Simulation summary

When AlCl₃ on amorphous Si₃N₄ bearing F and NH at 4.3 and 4.3 per nm², respectively (intact molecule, surface coverage 0.86 nm^-2) is calculated with HSE06-D3//r²SCAN+rVV10 (remark: not checked against measurements; one small patch, and a learned potential made the glass; counts from the monomer, though the vapour can be largely dimers; the surface is metastable, as it has a lower form), the binding energy to the surface (negative if bound) is -1.89 eV.